Within PBEsol, TiTa (space group Cmmm) (-0.8% uniaxial strain along [100]) (remark: without LO-TO splitting) is found to have a highest Γ-point phonon frequency of 169 cm-1.